Simulation summary

* gas-phase ion-pair formation e⁻ + LaCl3(NHMe2) → LaCl2(NHMe2)⁺ + Cl⁻ + e⁻: CCSD(T)//ωB97X-D3(BJ) (remark: not checked against measurements) thermochemical threshold energy at 0 K 7.13 eV
* SiH2Cl2* → SiH2Cl* + Cl* on Si-terminated PtSi(011) (b < a < c) with 17.7 Pt nm⁻² preadsorbed, periodic surface cell of 1.58 square nanometres: harmonic transition-state theory on r2SCAN+rVV10//rev-vdW-DF2 (remark: the same calculation in rev-vdW-DF2 missed its lab check on clean surfaces' barriers; the path may rise further; only an estimate, as no saddle converged; further bonds break past the saddle) log10 of the reaction probability per collision from the gas (300 °C) 0.0
* reconstructed m-HfO2(001) with S_O substitutions at 2.8 nm⁻², introduced after reconstruction of the bare surface, recoil ejection of Hf from the surface, kick along the outward normal to the Hf atom, which has 4 Hf-O and 2 Hf-S bonds to the surface and lies 1.16 Å below the highest atom, 1.06 nm² cell at 0 K, one trajectory after a recoil of 16.98 eV, the departing fragment being the kicked atoms with any ligands that hung on them, less any that have broken away: r2SCAN molecular dynamics rise of the departing fragment (at 13.77 fs) 0.58 Å, rise of the departing fragment (at 25.47 fs) 1.02 Å, rise of the departing fragment (at 40.96 fs) 1.56 Å, rise of the departing fragment (at 58 fs) 2.09 Å, rise of the departing fragment (at 72.98 fs) 2.52 Å, rise of the departing fragment (at 93.98 fs) 3.05 Å
* indium zinc oxide (amorphous, 2 In per 1 Zn), O atom (bonded to 4 In; 3.20 Å from the defect) at an O vacancy holding one H (charge +1; as H on metal; the missing O was bonded to 2 In and 1 Zn; nearest metals Zn at 1.8 Å, In at 2.1 Å, In at 2.6 Å, In at 3.7 Å and Zn at 3.8 Å): HSE06 on r2SCAN geometries (remark: such values missed their lab check; a learned potential made the glass; includes a lasting rearrangement of the glass) quadrupole coupling C_Q of ¹⁷O 1.91 MHz
* ordered In0.25Al0.75P in No. 215, Ti_In defect, ordered alloy: r2SCAN with HSE06 band edges (remark: such peaks were too low in GaN; this method missed its lab check on levels) emission peak if radiative (hole capture at charge 0) 1.05 eV
* the gas-phase protolysis WBr5 + CH3CH2OH → W(CH3CH2O)Br4 + HBr: transition-state theory with Eckart tunneling on PW6B95-D3(BJ)//ωB97X-D3(BJ) (remark: the same calculation in ωB97M-V missed its lab check on rates; strong spin-orbit coupling is left out) log10 of the rate constant in cm³ molecule⁻¹ s⁻¹ (100 °C, high-pressure limit) -14.9, log10 of the rate constant in cm³ molecule⁻¹ s⁻¹ (200 °C, high-pressure limit) -14.9, log10 of the rate constant in cm³ molecule⁻¹ s⁻¹ (300 °C, high-pressure limit) -15.0, log10 of the rate constant in cm³ molecule⁻¹ s⁻¹ (400 °C, high-pressure limit) -15.0
* Mo in Im-3m, O-O pair (interstitial O), 108-site supercell, 3.87 Å apart, sharing 1 host neighbour, one O beside 4 Mo, one O beside 5 Mo: r2SCAN meta-GGA change in the relaxation volume on pairing 0.1 Å³, largest displacement of a host atom 0.40 Å, Bader charge of O (the lower of its 2 distinct values) -1.26 e, Bader charge of O (the higher of its 2 distinct values) -1.25 e, shortest O-Mo distance (the lower of its 2 distinct values) 1.93 Å, shortest O-Mo distance (the higher of its 2 distinct values) 1.97 Å
* InGaZnO4 in P2/m, vacancy of In next to interstitial H, with its cations ordered, on the In site with 6 O neighbours at a mean 2.19 Å, net spin 2 μB at charge +2 and 1 μB at charge +1: HSE06 hybrid DFT (remark: the same atoms are lower as another defect; such energies were too low in their lab check) vertical emission energy if radiative (electron capture at charge +2) 0.21 eV, vertical photoionization energy (hole release from charge +2) 2.81 eV
* the transition state of the gas-phase insertion Sn(CH3)4 + SiCl2 → Sn(SiCl2CH3)(CH3)3, singlet path: ωB97X-D3(BJ) magnitude of the imaginary frequency 299 cm-1, total Hirshfeld charge on the first reactant's atoms 0.22 e
* indium zinc oxide (amorphous, 1 In per 1 Zn), O atom (bonded to 3 In and 2 Zn; to 3 In and 1 Zn without the defect; 3.11 Å from the defect) at interstitial H (charge -1; as H on metal; nearest metals Zn at 1.7 Å, Zn at 1.7 Å, Zn at 2.1 Å, In at 3.4 Å and Zn at 3.5 Å): LAK on r2SCAN geometries (remark: such values missed their lab check; a learned potential made the glass; usually not the lowest form at this charge; includes a lasting rearrangement of the glass) quadrupole coupling C_Q of ¹⁷O 1.90 MHz
* gas-phase reaction Hf(CH3)2Cp2 + SiCl(OSiH3)3 → Hf(CH3)2CpCl + Si(OSiH3)3(cyclo[CHCHCHCHCH]), second reactant: a molecular model of a chloride; surface modeled: silica: transition-state theory with Eckart tunneling on PW6B95-D3(BJ)//ωB97X-D3(BJ) (remark: not checked against measurements) log10 of the rate constant in cm³ molecule⁻¹ s⁻¹ (100 °C, high-pressure limit) -38.1, log10 of the rate constant in cm³ molecule⁻¹ s⁻¹ (200 °C, high-pressure limit) -33.7, log10 of the rate constant in cm³ molecule⁻¹ s⁻¹ (300 °C, high-pressure limit) -30.8, log10 of the rate constant in cm³ molecule⁻¹ s⁻¹ (400 °C, high-pressure limit) -28.7
* bond-switch-generated a-SiO2 of normal density, one NO molecule, min.-energy site, 1 cell, d(center–nearest atom) = 3.1 Å in pristine glass, min. contact d(O···O) = 2.92 Å: r2SCAN on r2SCAN+rVV10 geometries (remark: not checked against measurements; the glass is a bond-switching model; the search can miss sites where the gas takes an electron or reacts) solution energy (from the free gas, negative if bound) -0.11 eV
* one additional O atom incorporated in an amorphous Ti35Si22N43 matrix, single supercell, most stable site, Si/Si/Ti neighbours at 1.67/1.70/2.27 Å, ZPE-uncorrected: RPBE on rescaled r2SCAN geometries (remark: not checked against measurements; a site's energy may be too low, if the glass itself settled; a cell of the glass isn't fully settled; a most stable site has a host atom moved to another place, and a lower one may have been missed; a learned potential made the glass) solution energy at the most stable site (per atom, from triplet O2 gas) -4.35 eV
* α-Al2O3(0001), chlorinated, 5.1 terminal Cl plus 5.1 bridging OH per nm², reaction O-H* + ZrCp(NMe2)3 → O-Zr(C5H5)(NMe2)2* + HNMe2 (first ligand exchange), 1.37 nm² simulation cell: transition-state theory on r2SCAN+rVV10 (remark: this method missed its lab check on barriers; a higher saddle may lie on the way; a lower path may exist; the saddle covers only a later part of the step) log10 of the rate constant of crossing the barrier in s⁻¹ (from an intermediate, 100 °C) -47.8, log10 of the rate constant of crossing the barrier in s⁻¹ (from an intermediate, 200 °C) -34.9, log10 of the rate constant of crossing the barrier in s⁻¹ (from an intermediate, 300 °C) -26.6, log10 of the rate constant of crossing the barrier in s⁻¹ (from an intermediate, 400 °C) -20.7
* silicon (Si) in No. 227, Ge_Si at the perfect screw dislocation, Burgers vector 1/2⟨110⟩, line along ⟨110⟩, core structure: glide set, reconstructed with a double period, one defect per 15.4 Å of line: dielectric-dependent r2SCAN hybrid on r2SCAN geometries (remark: the same calculation in r2SCAN missed its lab check) binding energy to the dislocation (positive if they attract, charge 0) 0.06 eV
* m-zirconium dioxide, nearest-neighbor C_O–F_O pair, q = 0, S = 1/2, 4-fold and 3-fold coordinated O sites with mean Zr–O distances of 2.21 and 2.09 Å, approximate C1 symmetry: PBEsol on HSE06 geometries (remark: this charge is never the stable one) net spin on all the C atoms 0.62 electrons, net spin on all the F atoms 0.00 electrons, net spin on all the O atoms 0.23 electrons, net spin on all the Zr atoms 0.14 electrons
* the reaction Si3H8* → SiH3SiH2* + SiH3* on Si-terminated IrSi(011) (axes b < a < c) precovered with 4.4 PF3 per nm², 1.57 nm² cell: r2SCAN+rVV10//rev-vdW-DF2 (remark: not checked against measurements; the surface itself rearranges; a bond is so stretched that an adsorbate may be little more than its pieces; an adsorbed state may be short-lived) reaction energy (each species adsorbed separately) -1.45 eV
* gas-phase reaction CrCp2 + HF → CrCpF + CpH: CCSD(T)//PBE0-D3(BJ) (remark: not checked against measurements; a ground state's spin is unsure; the program warned about an electronic state; the products need a change of spin; the barrier from the reactants' complex may be much higher) activation enthalpy at 298 K (one step, from separated reactants) 118.2 kJ/mol
* gas-phase reaction YMeCl2 → YCl2 + Me: a collision-limit estimate on r2SCAN-D4//PBE0-D3(BJ) (remark: not checked against measurements) log10 of an upper bound on the high-pressure rate constant in s⁻¹ (200 °C) -12.4, log10 of an upper bound on the high-pressure rate constant in s⁻¹ (300 °C) -7.3, log10 of an upper bound on the high-pressure rate constant in s⁻¹ (400 °C) -3.7
* GaP (F-43m) with Sn on 6.25% of the Ga sites (1.5×10²¹ cm⁻³), periodic array of neutral dopants, at the undoped r2SCAN lattice, no spin-orbit coupling: LAK on r2SCAN geometries (remark: not checked against measurements) shift of the valence band edge on doping (aligned at the host's cores) -0.072 eV, spectral weight kept by the valence band edge 99 %, share of the valence band edge on Sn 1.5 %, shift of the conduction band edge on doping (aligned at the host's cores) -0.135 eV, spectral weight kept by the conduction band edge 93 %, share of the conduction band edge on Sn 11 %
* aqueous Ge-O scission with F⁻ as the etching species (Ge(OH)-OGeOH cluster for GeO), with 3 extra explicit water molecules and 1 M etchant, via an associative route: LC-ωPBE-D3(BJ)/SMD//B3LYP-D4 (remark: this method missed its lab check; the change with temperature is unreliable; counts from a minimum that may not be reached) log10 of the Eyring rate per bond in s⁻¹ (80 °C, 1 mol/L of etchant) 3.2
* bare Ir(111) slab, Cl atom (bonded to Si, and to Ir of the surface) of intact adsorbed SiMe2Cl2, surface concentration Γ = 0.98 nm⁻²: PBEsol ΔSCF on r2SCAN+rVV10 geometries (remark: its lab check passed, but had no case like this; at best metastable, as a reacted form is lower) core-level Cl 2p3/2 binding energy (from the Fermi level, calibrated to one measured line) 199.26 eV
* 2H-molybdenum diselenide in No. 194, Co_Mo defect: HSE06 hybrid DFT (remark: this method missed its lab check) lowest stable charge -2 e
* TaN(001)/a-SiO2/TaN(001) stack with 4.0 extra O atoms per nm², Ta atom (bonded to 6 N at 1.78 to 2.54 Å; bonded to the added N; in the electrode's outer plane) at interstitial N (2.0 Å into the amorphous SiO2 from the electrode's outer plane) in a stack: r2SCAN ΔSCF (remark: atoms' shifts narrowly missed their lab check; one small model of the interface; atoms move off their sites) core-level Ta 4f binding-energy shift (relative to the same atom without the defect) 0.38 eV
* HfSiO4 in I41/amd, vanadium (V, which isn't a vacancy) on Hf's site, charge 0, spin 1/2, about D2d symmetry, nucleus: Si with 4 O at 1.63 Å, 3.55 Å from the atom with the most spin, mean of 4 alike: HSE06 hybrid DFT net spin on the atom (in its Voronoi cell) 0.001 electrons
* cubic dysprosia, P_i defect, μ_P − μ_P(elemental) = 0 eV: r2SCAN with HSE06 band edges (remark: a lower state may be missing; the guest's 4f shell is frozen; not checked against measurements) formation energy with Fermi level at valence band top (charge +1) 0.49 eV
* gallium zinc oxide (amorphous, 5 Ga per 1 Zn), O atom (bonded to 3 Ga; 3.23 Å from the defect) at an O vacancy holding one H (charge -1; as H on metal; the missing O was bonded to 2 Ga and 2 Zn; nearest metals Zn at 1.6 Å, Ga at 1.8 Å, Ga at 2.1 Å, Zn at 2.2 Å and Ga at 3.2 Å): LAK on r2SCAN geometries (remark: such values missed their lab check; a learned potential made the glass; metals trap two of the electrons; the sign means little, as η is near 1) quadrupole coupling C_Q of ¹⁷O -3.55 MHz
* one additional Ar atom incorporated in an amorphous Ta36Si14N50 matrix, averaged over structural models, ZPE neglected: r2SCAN meta-GGA (remark: not checked against measurements; one hop may have a higher saddle; the glass itself settled at a site, which makes this unsure; the chain of hops may not join up in DFT; leaves out a cell with no converged saddle; for H in metallic glasses such barriers are mostly above the measured ones; a learned potential made the glass) activation energy of diffusion 4.98 eV
* the reaction Co(EtCp)2(g) + 28 H2O(g) → Co(s) + 14 CO2(g) + 37 H2(g): r2SCAN+rVV10//rev-vdW-DF2 (remark: this method missed its lab check, putting depositions too far uphill) electronic reaction energy 16.24 eV, reaction free energy with each gas at 1 bar (200 °C) -1.38 eV, reaction free energy with each gas at 1 bar (300 °C) -3.69 eV, reaction free energy with each gas at 1 bar (400 °C) -6.10 eV
* ordered Hf0.5Zr0.5O2 in No. 2, Mn_Hf defect, ordered alloy: HSE06 hybrid DFT (remark: less sure for a partly filled d or f shell; the host's gap may be too narrow; this method missed its lab check) transition level above valence band (0/-1) 1.88 eV, transition level below conduction band (0/-1) 3.57 eV, transition level above valence band (-1/-2) 2.80 eV, transition level below conduction band (-1/-2) 2.65 eV
* hydroxylated (001) surface of anatase TiO2 with 4.7 terminal OH groups per nm², surface Ti atom (bonded to 5 O, and to O of the adsorbate; 1.3 Å below the adsorbate-free surface's top heavy atom) beside the adsorbed product of the step O-TiI3* + H2O → O-TiI2(OH)* + HI (earlier: TiI4 binds at O-H and loses I as HI), surface concentration Γ = 0.78 nm⁻²: r2SCAN+rVV10 (remark: the real surface's full reconstruction is left out; the product may have lower forms) shortest bond length Ti-O 1.77 Å, longest bond length Ti-O 2.07 Å, bond length Ti-O (to the adsorbate) 2.02 Å
* reaction HfCpCl* → HfCl* + (Cp)* on Si-terminated HfSi(210) (axes b < c < a): RPBE//rev-vdW-DF2 (remark: a much lower path may exist) activation barrier from the adsorbed reactant 1.92 eV